Calculated properties

| Compound | Space group | System | Theory | Computed band gap [eV] |
|---|---|---|---|---|
| CaSnP2O8 | C2/m | - | r²SCAN+D3(BJ)-ATM | 4.42 |
| Pd2AuZn3 | P4/mmm | P = 5 GPa | HISS | 0.00 |
| Zr2TaRu6Zn3 | Cmmm | - | mBEEF | 0.00 |
| ordered Sr0.5Ca1.5Ag3Ge | R3m | - | r2SCAN | 0.00 |
| MgSiPAs | I212121 | - | HSEsol | 1.81 |
| Nb6WAl | Cmmm | - | LDA (VWN) | 0.00 |
| AuAlSe2 | I-42d | - | r2SCAN | 0.62 |
| AgIn3Sb2Te2 | P-4m2 | (001)-plane biaxial strain: +2% | HISS+SOC | 0.43 |